Computed values

Calculations on the francium potassium hydride FrK2H3 (space group #164) with DFT (PBEsol) yield a volume per atom of 25.2 A^3/atom.
Calculations on Cs4BeAsP (space group #160) with PET-OMAD-S (machine-learned potential) yield a volume per atom of 39.8 A^3/atom.
With EAM (force field), we obtain for Pd4Ag (space group Immm) a volume per atom of 15.1 A^3/atom.
Calculations on intermetallic Fe4CoPd2Cu (space group #123) with EAM (force field) yield a volume per atom of 12.6 A^3/atom.